Calculated properties

PBE gives TaV2WO8 (space group Cmm2) (remark: not the ground state) a DOS within ~0.4 eV of E_F of 0.366 states/eV per atom, a spin polarization around the Fermi energy of 27.13 % and a largest single-site spin moment (m_max) of 1.620 μ_B.
LDA predicts that Al4HfZrC5 (space group R3m) ((11-20) in-plane biaxial strain of -2%) has a DOS within ~0.4 eV of E_F of 0.158 states/eV per atom.